{"formula": "Bi3InO6", "sg": "R-3", "xc": "r2SCAN", "average volume per atom [Å³/atom]": 17}
{"formula": "SnIrO4", "sg": "Cmmm", "xc": "r2SCAN", "average volume per atom [Å³/atom]": 11}
{"formula": "InGa2As3", "sg": "Cc", "xc": "r2SCAN+rVV10", "average volume per atom [Å³/atom]": 24}
{"formula": "TeS2", "sg": "R-3m", "xc": "optB86b-vdW", "average volume per atom [Å³/atom]": 25}
{"formula": "In4Se3", "sg": "Pnnm", "case": "no spin", "xc": "r2SCAN+rVV10", "average volume per atom [Å³/atom]": 28}
{"formula": "Mg2HgTe3", "sg": "Cc", "xc": "r2SCAN+rVV10", "average volume per atom [Å³/atom]": 34}
{"formula": "Y6Se2S3", "sg": "C2/m", "xc": "r2SCAN", "average volume per atom [Å³/atom]": 24}
{"formula": "Mg3Ru2O7", "sg": "Cmc21", "xc": "r2SCAN", "average volume per atom [Å³/atom]": 10}